Relaxed structures from a DFT study of the reaction Zr-O-H* + SiMe3(NMe2) → Zr-O-SiMe3* + HNMe2 (next cycle's ligand exchange; following O-H* + ZrCl4 → O-ZrCl3* + HCl and then O-ZrCl3* + H2O → O-ZrCl2(OH)* + HCl and then O-ZrCl2(OH)* + H2O → O-ZrCl(OH)2* + HCl and then O-ZrCl(OH)2* + H2O → O-Zr(OH)3* + HCl; the grafted Zr is bonded to one O and one OH of the surface) on α-cristobalite SiO2(101) with 4.9 single silanols per nm²

They can include metastable forms, forms that only their symmetry keeps from distorting, and reference structures, such as a clean host or a free molecule. Many lattices were held, and may come from another functional. Learned potentials proposed many of the starting structures, and made any amorphous part.

A slab (5 C, 33 H, 1 N, 67 O, 33 Si and 1 Zr atoms), relaxed in r2SCAN+rVV10 with the first 40 atoms held:
140
Lattice="12.8567 0 0 -2.0524 12.6918 0 0 0 27.5" pbc="T T F"
H 7.08 2.814 6
H 3.353 5.987 6
H -0.375 9.16 6
H 8.755 12.333 6
H 1.73 0.184 6.474
H 10.859 3.357 6.474
H 7.132 6.53 6.474
H 3.405 9.703 6.474
O 5.86 1.102 7.332
O 2.133 4.275 7.332
O 11.262 7.448 7.332
O 7.535 10.621 7.332
Si 6.589 2.542 7.355
Si 2.862 5.715 7.355
Si -0.866 8.888 7.355
Si 8.264 12.061 7.355
Si 2.254 0.294 7.843
O 9.266 0.518 7.774
Si 11.383 3.467 7.843
O 5.539 3.691 7.774
Si 7.656 6.64 7.843
O 1.812 6.864 7.774
Si 3.929 9.813 7.843
O 10.942 10.037 7.774
O 0 2.816 7.898
O 9.129 5.989 7.898
O 5.402 9.162 7.898
O 1.675 12.335 7.898
Si 5.232 0.017 8.345
O 2.383 1.84 8.29
Si 1.505 3.19 8.345
O 11.512 5.013 8.29
Si 10.634 6.363 8.345
O 7.785 8.186 8.29
Si 6.907 9.536 8.345
O 4.058 11.358 8.29
O 7.806 2.577 8.414
O 4.078 5.75 8.414
O 0.351 8.923 8.414
O 9.48 12.096 8.414
Si 9.11 1.721 8.849
Si 10.781 11.239 8.847
O 10.409 2.679 8.866
Si 5.377 4.892 8.855
O 6.68 5.848 8.865
Si 1.649 8.063 8.851
O 2.952 9.021 8.867
O -0.773 12.194 8.867
O 5.237 0.651 9.832
O 1.531 3.838 9.821
O 10.644 7.013 9.822
O 6.923 10.16 9.834
O 8.957 1.132 10.349
O 1.443 7.465 10.336
O 10.579 10.66 10.339
O 5.185 4.313 10.35
Si 4.581 0.428 11.288
O 0.118 2.167 11.257
Si 0.881 3.597 11.274
O 9.199 5.375 11.269
Si 9.989 6.788 11.278
O 5.456 8.527 11.297
Si 6.279 9.915 11.288
O 1.758 11.698 11.297
O -0.15 4.792 11.614
O 8.976 8 11.617
O 5.281 11.151 11.628
O 3.586 1.639 11.654
Si 9.468 1.386 11.867
Si 5.689 4.528 11.877
Si 1.947 7.667 11.861
Si 11.098 10.857 11.858
O 7.155 3.885 12.089
O 3.41 7.025 12.076
O -0.301 10.2 12.062
O 10.924 0.757 12.154
O 9.568 2.952 12.213
O 5.818 6.094 12.245
O 2.095 9.236 12.218
O -1.604 12.42 12.24
O 5.783 0.45 12.386
Si 12.482 1.111 12.39
O 2.044 3.63 12.395
Si 8.687 4.302 12.374
O 11.167 6.798 12.385
Si 4.939 7.441 12.401
O 7.435 9.953 12.415
Si 1.234 10.597 12.376
Si 5.082 12.334 12.697
O 8.4 0.621 12.826
Si 3.362 2.78 12.797
Si -0.381 5.926 12.754
O 0.899 6.915 12.838
Si 8.779 9.115 12.782
O 10.043 10.119 12.829
O 4.653 3.756 12.851
O -0.126 1.752 13.866
O 8.82 4.907 13.87
O 5.205 8.015 13.885
O 1.454 11.181 13.858
H 0.791 1.748 14.184
O 3.011 2.132 14.234
H 9.707 5.113 14.194
O -0.729 5.229 14.182
O 4.789 11.659 14.19
O 8.635 8.461 14.253
H -0.337 4.369 14.369
H 7.836 7.949 14.422
H 4.595 8.599 14.394
H 5.301 10.874 14.434
H 3.716 1.635 14.717
H -0.882 11.262 14.758
H 11.254 8.89 14.871
H 5.788 1.303 15.347
H 0.097 9.193 15.311
H 9.585 10.708 15.336
O 5.02 0.73 15.419
Zr 2.726 11.427 15.351
O 3.825 9.698 15.493
C -0.942 9.407 15.583
N -1.149 10.846 15.644
H 10.207 12.288 15.874
C 10.335 11.206 15.968
H 3.612 9.123 16.236
H -1.121 8.972 16.572
H 1.459 0.431 16.987
H 10.123 10.931 17.008
O 1.844 11.217 17.04
H 2.863 1.45 17.356
C 2.175 0.704 17.766
H -0.909 10.37 18.34
Si 1.039 11.879 18.335
H 1.626 1.172 18.59
C -0.116 10.609 19.051
H 5.086 0.39 19.189
H 0.412 9.683 19.298
C 2.335 12.343 19.596
H 2.916 11.47 19.912
H -0.582 10.982 19.969
H 3.931 0.086 20.49

A slab (5 C, 33 H, 1 N, 67 O, 33 Si and 1 Zr atoms), relaxed in r2SCAN+rVV10 with the first 40 atoms held:
140
Lattice="12.8567 0 0 -2.0524 12.6918 0 0 0 27.5" pbc="T T F"
H 7.08 2.814 6
H 3.353 5.987 6
H -0.375 9.16 6
H 8.755 12.333 6
H 1.73 0.184 6.474
H 10.859 3.357 6.474
H 7.132 6.53 6.474
H 3.405 9.703 6.474
O 5.86 1.102 7.332
O 2.133 4.275 7.332
O 11.262 7.448 7.332
O 7.535 10.621 7.332
Si 6.589 2.542 7.355
Si 2.862 5.715 7.355
Si -0.866 8.888 7.355
Si 8.264 12.061 7.355
Si 2.254 0.294 7.843
O 9.266 0.518 7.774
Si 11.383 3.467 7.843
O 5.539 3.691 7.774
Si 7.656 6.64 7.843
O 1.812 6.864 7.774
Si 3.929 9.813 7.843
O 10.942 10.037 7.774
O 0 2.816 7.898
O 9.129 5.989 7.898
O 5.402 9.162 7.898
O 1.675 12.335 7.898
Si 5.232 0.017 8.345
O 2.383 1.84 8.29
Si 1.505 3.19 8.345
O 11.512 5.013 8.29
Si 10.634 6.363 8.345
O 7.785 8.186 8.29
Si 6.907 9.536 8.345
O 4.058 11.358 8.29
O 7.806 2.577 8.414
O 4.078 5.75 8.414
O 0.351 8.923 8.414
O 9.48 12.096 8.414
Si 9.11 1.721 8.849
Si 10.781 11.239 8.847
O 10.409 2.679 8.866
Si 5.377 4.893 8.855
O 6.681 5.848 8.866
Si 1.649 8.063 8.85
O 2.952 9.021 8.867
O -0.773 12.194 8.867
O 5.236 0.651 9.832
O 1.531 3.837 9.822
O 10.644 7.012 9.822
O 6.923 10.158 9.835
O 8.958 1.132 10.349
O 1.441 7.465 10.335
O 10.578 10.659 10.337
O 5.186 4.314 10.351
Si 4.581 0.426 11.288
O 0.117 2.166 11.259
Si 0.881 3.595 11.274
O 9.2 5.373 11.27
Si 9.988 6.787 11.277
O 5.455 8.525 11.299
Si 6.279 9.913 11.289
O 1.759 11.696 11.297
O -0.15 4.791 11.615
O 8.975 7.999 11.615
O 5.281 11.149 11.627
O 3.586 1.636 11.656
Si 9.468 1.384 11.867
Si 5.69 4.528 11.879
Si 1.946 7.664 11.86
Si 11.097 10.856 11.856
O 7.156 3.886 12.093
O 3.409 7.022 12.071
O -0.301 10.198 12.059
O 10.924 0.755 12.155
O 9.567 2.95 12.214
O 5.817 6.093 12.249
O 2.095 9.233 12.217
O -1.604 12.418 12.239
O 5.784 0.449 12.385
Si 12.482 1.109 12.39
O 2.043 3.628 12.396
Si 8.689 4.301 12.376
O 11.167 6.799 12.383
Si 4.937 7.441 12.402
O 7.434 9.95 12.417
Si 1.234 10.595 12.374
Si 5.082 12.332 12.697
O 8.4 0.619 12.826
Si 3.361 2.778 12.798
Si -0.382 5.925 12.754
O 0.899 6.912 12.838
Si 8.779 9.113 12.782
O 10.042 10.118 12.827
O 4.654 3.754 12.851
O -0.126 1.747 13.868
O 8.825 4.904 13.873
O 5.196 8.013 13.887
O 1.453 11.178 13.857
H 0.792 1.745 14.184
O 3.01 2.131 14.235
H 9.713 5.107 14.197
O -0.736 5.228 14.18
O 4.785 11.657 14.189
O 8.642 8.457 14.252
H -0.335 4.374 14.376
H 7.852 7.932 14.424
H 4.587 8.597 14.398
H 5.296 10.871 14.437
H 3.714 1.634 14.719
H 11.256 8.88 14.843
H -0.895 11.255 14.751
H 5.79 1.294 15.317
H 0.096 9.186 15.292
H 9.577 10.692 15.333
O 5.019 0.73 15.417
Zr 2.721 11.427 15.352
O 3.826 9.701 15.502
C -0.944 9.393 15.562
N -1.156 10.831 15.635
H 10.197 12.267 15.889
C 10.329 11.184 15.967
H 3.623 9.134 16.253
H -1.125 8.949 16.547
H 1.45 0.428 16.926
H 10.121 10.895 17.004
O 1.833 11.228 17.038
H 2.829 1.467 17.336
C 2.141 0.709 17.725
H -0.905 10.352 18.305
Si 1.011 11.897 18.318
H 1.562 1.167 18.534
C -0.136 10.621 19.033
H 5.044 0.43 19.171
H 0.404 9.71 19.31
C 2.293 12.386 19.584
H -0.634 10.999 19.931
H 2.874 11.521 19.918
H 3.88 0.141 20.468

A slab (5 C, 33 H, 1 N, 67 O, 33 Si and 1 Zr atoms), relaxed in r2SCAN+rVV10 with the first 40 atoms held:
140
Lattice="12.8567 0 0 -2.0524 12.6918 0 0 0 27.5" pbc="T T F"
H 7.08 2.814 6
H 3.353 5.987 6
H -0.375 9.16 6
H 8.755 12.333 6
H 1.73 0.184 6.474
H 10.859 3.357 6.474
H 7.132 6.53 6.474
H 3.405 9.703 6.474
O 5.86 1.102 7.332
O 2.133 4.275 7.332
O 11.262 7.448 7.332
O 7.535 10.621 7.332
Si 6.589 2.542 7.355
Si 2.862 5.715 7.355
Si -0.866 8.888 7.355
Si 8.264 12.061 7.355
Si 2.254 0.294 7.843
O 9.266 0.518 7.774
Si 11.383 3.467 7.843
O 5.539 3.691 7.774
Si 7.656 6.64 7.843
O 1.812 6.864 7.774
Si 3.929 9.813 7.843
O 10.942 10.037 7.774
O 0 2.816 7.898
O 9.129 5.989 7.898
O 5.402 9.162 7.898
O 1.675 12.335 7.898
Si 5.232 0.017 8.345
O 2.383 1.84 8.29
Si 1.505 3.19 8.345
O 11.512 5.013 8.29
Si 10.634 6.363 8.345
O 7.785 8.186 8.29
Si 6.907 9.536 8.345
O 4.058 11.358 8.29
O 7.806 2.577 8.414
O 4.078 5.75 8.414
O 0.351 8.923 8.414
O 9.48 12.096 8.414
Si 9.109 1.721 8.849
Si 1.649 8.062 8.85
Si 10.78 11.239 8.848
O 10.408 2.678 8.865
Si 5.377 4.892 8.855
O 6.68 5.848 8.864
O 2.952 9.02 8.867
O -0.773 12.192 8.867
O 5.242 0.661 9.828
O 1.546 3.843 9.817
O 10.649 7.009 9.825
O 6.919 10.154 9.838
O 8.954 1.134 10.349
O 1.435 7.454 10.33
O 10.568 10.664 10.341
O 5.184 4.32 10.354
O 0.122 2.157 11.222
Si 4.591 0.42 11.283
Si 0.888 3.585 11.26
O 9.192 5.374 11.263
Si 9.996 6.779 11.28
O 5.469 8.522 11.319
Si 6.288 9.913 11.3
O 1.783 11.681 11.265
O -0.152 4.775 11.595
O 8.996 7.999 11.628
O 5.291 11.144 11.649
O 3.582 1.619 11.659
Si 9.465 1.386 11.867
Si 5.682 4.525 11.884
Si 1.945 7.65 11.853
Si -1.749 10.865 11.853
O -0.291 10.203 12.027
O 10.925 0.762 12.145
O 7.15 3.886 12.093
O 3.411 7.013 12.059
O 9.565 2.953 12.215
O 2.091 9.218 12.208
O -1.6 12.428 12.235
O 5.811 6.088 12.27
Si 1.246 10.591 12.347
O 5.791 0.453 12.38
Si 12.484 1.117 12.368
O 2.039 3.61 12.392
Si 8.683 4.302 12.371
O 11.171 6.771 12.391
Si 4.931 7.438 12.413
O 7.458 9.952 12.415
Si -0.373 5.897 12.746
Si 5.082 12.331 12.715
O 8.404 0.62 12.83
Si 3.358 2.762 12.8
O 4.647 3.743 12.85
O 0.903 6.888 12.831
Si 8.802 9.121 12.784
O 10.067 10.126 12.845
O -0.121 1.79 13.833
O 1.466 11.185 13.82
O 8.829 4.917 13.865
O 5.167 8.005 13.904
H 0.801 1.786 14.14
O 3.001 2.121 14.239
H 9.725 5.094 14.179
O -0.702 5.165 14.165
O 4.774 11.687 14.208
H -0.389 4.258 14.271
O 8.678 8.474 14.262
H 7.942 7.871 14.416
H 4.573 8.61 14.402
H 5.272 10.905 14.488
H 3.697 1.63 14.746
H 11.4 8.692 14.716
H -1.138 11.055 15.021
H 0.209 8.809 15.315
H 5.735 1.245 15.386
Zr 2.639 11.41 15.389
O 4.94 0.722 15.515
H -0.743 7.352 15.61
C -0.796 8.443 15.551
O 3.831 9.739 15.565
H 10.266 11.711 15.81
C -1.502 11.592 15.898
H -1.051 12.591 15.893
H 3.607 9.127 16.274
H 9.03 9.222 16.66
O 1.479 11.078 16.843
H 0.469 10.976 17.039
N -1.11 10.885 17.122
Si -1.401 9.133 17.167
H 9.453 7.709 17.452
C 9.645 8.787 17.452
C -1.503 11.642 18.31
H -1.018 12.625 18.301
H 9.309 9.181 18.416
H 10.266 11.8 18.359
H 0.659 8.773 18.493
H -0.415 7.369 18.572
C -0.387 8.463 18.582
H -1.188 11.119 19.214
H -0.754 8.785 19.56

A slab (5 C, 33 H, 1 N, 67 O, 33 Si and 1 Zr atoms), relaxed in r2SCAN+rVV10 with the first 40 atoms held:
140
Lattice="12.8567 0 0 -2.0524 12.6918 0 0 0 27.5" pbc="T T F"
H 7.08 2.814 6
H 3.353 5.987 6
H -0.375 9.16 6
H 8.755 12.333 6
H 1.73 0.184 6.474
H 10.859 3.357 6.474
H 7.132 6.53 6.474
H 3.405 9.703 6.474
O 5.86 1.102 7.332
O 2.133 4.275 7.332
O 11.262 7.448 7.332
O 7.535 10.621 7.332
Si 6.589 2.542 7.355
Si 2.862 5.715 7.355
Si -0.866 8.888 7.355
Si 8.264 12.061 7.355
Si 2.254 0.294 7.843
O 9.266 0.518 7.774
Si 11.383 3.467 7.843
O 5.539 3.691 7.774
Si 7.656 6.64 7.843
O 1.812 6.864 7.774
Si 3.929 9.813 7.843
O 10.942 10.037 7.774
O 0 2.816 7.898
O 9.129 5.989 7.898
O 5.402 9.162 7.898
O 1.675 12.335 7.898
Si 5.232 0.017 8.345
O 2.383 1.84 8.29
Si 1.505 3.19 8.345
O 11.512 5.013 8.29
Si 10.634 6.363 8.345
O 7.785 8.186 8.29
Si 6.907 9.536 8.345
O 4.058 11.358 8.29
O 7.806 2.577 8.414
O 4.078 5.75 8.414
O 0.351 8.923 8.414
O 9.48 12.096 8.414
Si 1.649 8.062 8.848
Si 10.78 11.239 8.848
Si 9.109 1.721 8.85
O 10.409 2.678 8.865
Si 5.376 4.892 8.855
O 6.68 5.847 8.865
O 2.952 9.02 8.868
O -0.772 12.192 8.867
O 5.242 0.666 9.825
O 1.553 3.84 9.817
O 10.651 7.001 9.83
O 6.91 10.155 9.839
O 1.438 7.45 10.326
O 10.568 10.666 10.341
O 8.951 1.137 10.351
O 5.181 4.314 10.35
O 0.127 2.149 11.218
Si 4.591 0.42 11.279
Si 0.893 3.576 11.258
O 9.197 5.364 11.27
Si 10.001 6.769 11.286
O 5.466 8.519 11.322
Si 6.285 9.911 11.303
O 1.789 11.678 11.253
O -0.149 4.767 11.584
O 9.002 7.988 11.636
O 3.576 1.612 11.66
O 5.286 11.137 11.667
Si 1.95 7.646 11.847
Si 9.464 1.381 11.87
Si 5.683 4.516 11.879
Si -1.747 10.863 11.854
O -0.287 10.2 12.018
O 10.926 0.757 12.137
O 7.15 3.873 12.083
O 3.413 7.006 12.058
O 9.567 2.947 12.229
O 2.095 9.214 12.201
O -1.598 12.424 12.241
O 5.815 6.079 12.262
Si 1.251 10.589 12.335
O 5.79 0.459 12.376
Si 12.484 1.113 12.366
O 2.04 3.605 12.394
Si 8.679 4.293 12.375
O 11.173 6.754 12.404
Si 4.936 7.427 12.411
O 7.461 9.945 12.411
Si -0.365 5.881 12.741
Si 5.076 12.333 12.725
O 8.405 0.613 12.832
Si 3.36 2.755 12.802
O 4.648 3.735 12.848
O 0.9 6.889 12.823
Si 8.804 9.117 12.787
O 10.07 10.119 12.842
O -0.128 1.797 13.827
O 1.473 11.181 13.806
O 8.801 4.911 13.87
O 5.175 7.979 13.907
H 0.786 1.771 14.154
O 3.002 2.117 14.241
H -0.386 4.22 14.237
O -0.658 5.144 14.164
H 9.686 5.097 14.208
O 4.749 11.711 14.221
O 8.671 8.474 14.267
H 7.919 7.892 14.421
H 4.601 8.615 14.389
H 5.244 10.935 14.524
H 3.679 1.616 14.761
H -0.881 9.495 14.935
H 0.883 7.93 15.237
Zr 2.608 11.369 15.404
H 5.677 1.202 15.55
H -1.238 11.122 15.525
O 4.877 0.674 15.613
H 10.531 7.195 15.619
O 3.871 9.745 15.554
H 10.379 9.845 15.615
C -1.407 10.055 15.713
H 1.034 6.451 16.17
H 3.657 9.103 16.239
C 0.909 7.534 16.256
C 10.76 6.985 16.668
H 10.942 5.91 16.762
H 1.791 7.943 16.757
O 1.434 10.909 16.815
N -0.895 9.692 17.043
H 0.557 10.406 16.995
Si -0.612 7.953 17.247
H 9.868 7.23 17.254
H -1.587 11.474 17.912
H 10.147 10.113 18.094
C -1.646 10.394 18.085
C -0.277 7.639 19.054
H -1.22 10.186 19.067
H 0.064 6.607 19.188
H 0.509 8.297 19.436
H -1.165 7.772 19.678
